First-principles data

| Compound | Symmetry | System | Method | Remark | Result |
|---|---|---|---|---|---|
| an O vacancy near the interface of amorphous Al2O3 on amorphous SiO2 | - | 1.7 Å into the amorphous SiO2 from interface 1, at a site bonded to 2 Si | r2SCAN | one site in one model; not converged with the cell's size; the same calculation in HSE06 missed its lab check | defect level (+2/0) above EV of a-Al₂O₃ 1.80 eV |
| SiO₂/4H-SiC(112̄0) | - | Si atom (bonded to 1 F at 1.60 Å and 3 C at 1.83 to 1.86 Å; bonded to the added F; 0.9 Å into the 4H-SiC from the interface) at a Si dangling bond (backed by three C) with added F (charge 0; 0.2 Å into the 4H-SiC from the interface) in a stack | PBEsol ΔSCF on HSE06 geometries | atoms' shifts narrowly missed their lab check; one small model of the interface; the frozen core made Si's shifts 12% too large in test molecules | Si 2p XPS chemical shift from the mean binding energy in the defect-free 4H-SiC interior 0.67 eV; Si 2p ΔBE (initial-state part, ref. mean BE inside 4H-SiC without the defect) 0.29 eV; Si 2p final-state shift with respect to the mean line in the interior of pristine 4H-SiC 0.38 eV |
| gas-phase reaction cyclo[C(CH2CH3)CH2CH2CH2CH] → cyclo[C(CH2CH3)CH2CH2CHCH] + H | - | - | CCSD(T)//PBE0-D3(BJ) | not checked against measurements | reaction enthalpy at 298 K 353.5 kJ/mol |
| Ag_Ta in the outermost atomic layer of Ta(110) | - | - | rev-vdW-DF2 | - | vertical position of Ag above the clean surface's outermost atoms 0.07 Å; off-centre displacement of the silver atom 0.07 Å; Ag–Ta NN distance 2.85 Å; q_Bader(Ag) -0.77 e; maximum host-atom displacement 0.09 Å |
| NH₂/H-terminated AlN(101̄0), with one NH₂ per surface Al and one H per surface N | - | reaction N-H* + AlMe3 → N-AlMe2* + CH4 (first ligand exchange), 0.93 nm² surface cell | ωB97M-V//r2SCAN+rVV10 | not checked against measurements | adsorption energy before reaction, E(adsorbed) − E(separated) -1.46 eV; E_rxn at the most stable site found (separated products vs. separated reactants) -2.61 eV |
| MoO₂(HBr)(NH₂)* → MoO₂(NH₂)* + HBr* on the Mo/N-terminated β-Mo₂N(001) surface | - | - | optB88-vdW//rev-vdW-DF2 | the same calculation in rev-vdW-DF2 missed its lab check; only an estimate, as no saddle converged; further bonds break past the saddle | ETS − EIS, with the adsorbed reactant as initial state 0.17 eV |
| clean NiSi(010) (Pnma setting, b the shortest axis) | - | Cl atom (bonded to Ti) of intact adsorbed TiCl4, at a coverage of 0.89/nm² | PBEsol ΔSCF on r2SCAN+rVV10 geometries | not checked against measurements; the thin slab distorts; the surface is metastable, as it has a lower form; may be in another magnetic state; at best metastable, as a reacted form is lower | ΔEB(Cl 2p3/2) relative to Ti-bonded Cl in TiCl₄ gas with the surface's pre-adsorption work function added -2.99 eV |
| the gas-phase dissociative electron attachment e⁻ + GeMe3(OSiH3) → GeMe2(OSiH3) + CH3⁻ | - | - | r2SCAN-D4//ωB97X-D3(BJ) | not checked against measurements | 0 K thermochemical threshold energy 3.29 eV |
| ring-C5 adsorbed on Rh(111) | - | ring-C5: a ring of bare carbon atoms | RPBE//rev-vdW-DF2 | the same calculation in rev-vdW-DF2 missed its lab check | formation energy relative to CH₄(g) and H₂(g) 11.78 eV |
| gas-phase reaction SiI4 + H2O → SiI3(OH) + HI | - | - | transition-state theory on r2SCAN-D4//PBE0-D3(BJ) | not checked against measurements; the barrier from the reactants' complex may be much higher | log10 of the pseudo-first-order rate constant in s⁻¹ at 100 Pa of co-reactant and 200 °C -4.7; log10 of the pseudo-first-order rate constant in s⁻¹ at 100 Pa of co-reactant and 300 °C -3.3; log10 of the pseudo-first-order rate constant in s⁻¹ at 100 Pa of co-reactant and 400 °C -2.4 |
| 2×1-reconstructed Si(100) with both atoms of each dimer terminated by one H apiece | - | reaction Si-H* + Mo(C6H6)2 → Si-Mo(C6H6)(C6H6·H)*, 1.18 nm² supercell | r2SCAN+rVV10 | - | H–C separation at the saddle point for the bond that forms 1.16 Å; Mo–Si separation at the saddle point for the bond that forms 3.97 Å; dTS(Si–H) of the bond cleaved in the reaction 2.77 Å; lower bound on the imaginary frequency of the transition state 339 1/cm |
| reaction Mo(N(CH3)2)4(g) + Si2H6(g) → MoSi2(s) + 4 CH3NCH2(g) + 5 H2(g) | - | - | RPBE//rev-vdW-DF2 | this method missed its lab check, putting depositions too far uphill | ΔE_rxn (electronic) 0.82 eV; ΔrG at 200 °C, pi = 1 bar for every gas -4.30 eV; ΔrG at 300 °C, pi = 1 bar for every gas -5.21 eV; ΔrG at 400 °C, pi = 1 bar for every gas -6.12 eV |
| 4H-CSi | - | interstitial Fe atom, μ_tot(q = +1) = 3 μB, μ_tot(q = 0) = 2 μB, q = +1 in a metastable atomic configuration | HISS | such values missed their lab check | relaxation energy in charge state +1, from the equilibrium geometry of charge state 0 0.43 eV; Huang–Rhys S of the final charge state +1 after a vertical transition at the geometry of charge state 0 6.6; ħΩ (charge +1, +1/0 configuration coordinate) 58 meV; relaxation energy in charge state 0, from the equilibrium geometry of charge state +1 0.42 eV; Huang–Rhys S of the final charge state 0 after a vertical transition at the geometry of charge state +1 6.3; ħΩ (charge 0, +1/0 configuration coordinate) 59 meV |
| W(CO)6 adsorbed on fluorinated monoclinic HfO2(-111), with 18.3 F per nm² | - | coverage 0.76 per nm², intact | r2SCAN+rVV10 | the surface is metastable, as it has a lower form; a bond of the surface opens | surface deformation energy 0.34 eV; adsorbate contribution to the deformation energy 0.08 eV; interaction energy of adsorbate and substrate frozen in their adsorbed geometries -1.14 eV; Ec^nl contribution to E_ads -0.48 eV |
| α-Al2O3 | R-3c | P migration by the interstitial mechanism, path: the lowest for long-range travel, charge -1 | PBEsol | a rival form or path lies close; not checked against measurements | migration volume (positive if pressure raises the barrier) 6.1 Å^3; biaxial strain sensitivity of the activation energy for migration, (001) plane, tension positive 49 meV/%; lower limit over orientations of the slope of hopping barrier versus tensile strain, uniaxial loading along [100] -24 meV/%; maximum strain derivative of the migration barrier over orientations, uniaxial stress along [100] (tensile strain positive) 42 meV/% |
| reaction Si2H6* → 2 SiH3* on Si-terminated CoSi2(111) precovered with 3.6 CO per nm² | - | surface cell area 1.12 nm² | r2SCAN+rVV10//rev-vdW-DF2 | not checked against measurements | reaction energy with each species adsorbed separately -1.18 eV |
| W adatom (single) on W(110), top layer W_3Mn in composition | - | - | PBEsol | the added element's arrangement is assumed | shortest distance to an W atom at the transition state of the lowest-barrier hop 2.37 Å; height above the topmost atom of the clean surface at the saddle point of the lowest-barrier hop 1.86 Å; net Bader charge at the saddle point of the lowest-energy hopping path -0.15 e; abs(μ_spin) on the adatom (Hirshfeld, easiest-hop saddle) 0.04 μ_B |
| tetragonal (P42/nmc) ZrO2 with Zn on 3.12% of the cation sites and compensating vacancies on 1.56% of the O sites | - | clamped to the polar phase's (001) plane at -2% biaxial strain, in its own lowest orientation, one quasi-random Zr31ZnO63 cell | r2SCAN | not checked against measurements | mean high-frequency relative permittivity 5.02 |
| interstitial H at the metastable form of the coincidence interface of Al3Sc(111) with N-terminated wurtzite AlN(000-1) | - | 1 solute per 1.16 nm², 4:13 surface unit cell match, twist angle 13.9°, AlN strain 3.2% and 3.2% | RPBE | the same calculation in r2SCAN missed its lab check; an idealized interface, with no sites tried inside the AlN; the clean interface may be only metastable; the conductor would break within itself first; the fracture surfaces are metastable; includes a transfer of charge that parted faces wouldn't have | Rice-Wang ΔW_sep per solute, solute retained on the cleaved AlN surface (< 0 embrittling) -1.95 eV |
| the third transition state in the aqueous cleavage of the Si-Si bond of Si(SiH3)F2-SiH3 (a cluster model of silicon) by water | - | 3 further explicit waters, in pure water, associative path; at this point: 3 H transfers | B3LYP-D4/C-PCM | - | interatomic distance r(Si-Si) for the bond to the departing group 4.130 Å; imaginary frequency magnitude 393 1/cm |
| surface decomposition of C₂H₅* to CH₃CH* + H* on the Si termination of tetragonal-phase WSi₂(112) | - | - | harmonic transition-state theory on rev-vdW-DF2 | this method missed its lab check on barriers; the surface itself rearranges; the barrier may be too low, as DFT didn't follow the whole path | log₁₀(k_−1/s⁻¹), reverse step, per site with θ = 1 for each reacting adsorbate, T = 300 °C 3.3 |
| cubic O₃SrTi | Pm3̄m, cubic | cubic perovskite lattice, sheared along [11̄0] on the (110) plane, other strains unconstrained | r2SCAN | in r2SCAN the structure is unstable, or nearly so, even before it's strained | shortest Ti–O bond length at peak stress among bonds present in the unstrained crystal 1.8 Å; length of the longest original Ti–O bond at the stress maximum 2.39 Å; shortest Sr–O bond length at peak stress among bonds present in the unstrained crystal 2.63 Å; length of the longest original Sr–O bond at the stress maximum 3.13 Å |
| amorphous In-Ga oxide (In:Ga = 1:2) | - | In atom (with a share of the trapped electrons; neighbours O at 2.13, 2.15 and 2.36 Å; nearest metal Ga at 2.79 Å; 1.96 Å from the defect) at an O vacancy holding one H (charge -1; as H on metal; the missing O was bonded to 2 In and 1 Ga; nearest metals Ga at 1.5 Å, In at 2.0 Å, In at 2.4 Å, Ga at 3.0 Å and Ga at 3.4 Å) | LAK on r2SCAN geometries | such values missed their lab check, which had only other elements; a learned potential made the glass; metals trap two of the electrons, and in HSE06 such forms are almost never as stable as charge +1; the sign means little, as η is near 1 | QCC C_Q for In-115 -403 MHz; asymmetry parameter η of the electric field gradient tensor 0.95 |
| Ir_2 on monolayer h-BN | - | adsorption only, no surface reaction | HSE06+D3(BJ)//r2SCAN+rVV10 | the same calculation in r2SCAN+rVV10 missed its lab check | energy of the heaped or upright form less the flat-lying form -0.49 eV |